Computed values

Calculations on RbKCa2F6 (space group Fm-3m) with r2SCAN meta-GGA yield an effective mass of electrons of 0.53 m_e.
Calculations on AuSb2GaSe5 (space group P3m1) with PBE+D3(BJ) yield an E_f of -0.24 eV atom⁻¹.
Calculations on NiRhCo2 (space group P3m1) (on the lattice of RuRhCo2) with DFT (PBEsol) yield an intraband plasma frequency ω_p (E ∥ c) of 4.450 eV, a product of resistivity and electron mean free path, averaged over directions of 7.065 10⁻¹⁶ Ω m², a basal-plane ρλ of 6.166 10⁻¹⁶ Ω m² and a ρλ figure of merit for c-axis transport of 9.970 10⁻¹⁶ Ω m².
With PET-OMat-S (machine-learned potential), we obtain for MnFe2Ni9 (space group P-3m1) (+1.5% (0001) biaxial strain) a volume of 11.4 A^3/atom.